First-principles data

We ran LDA on LaScGa2 [P4/mmm] and found that its volume is 20.9 Å³/atom.

We ran AM05 on RuNiCuAl<sub>2</sub> [I4mm] (+1.2% uniaxial strain along [110]) and found that its DOS near E<sub>F</sub> (about ±0.2 eV) is 0.448 states/eV per atom.

We ran LDA on Y<sub>3</sub>InAg<sub>2</sub> [P-3m1] and found that its volume is 22.9 Å³/atom.

We ran PBEsol on ordered Cd<sub>0.75</sub>Zn<sub>0.25</sub>S<sub>0.75</sub>Te<sub>0.25</sub> [R3m] and found that its minimum optical phonon frequency ω<sub>min</sub> at the Γ point (imaginary modes negative) is 46.32 1/cm.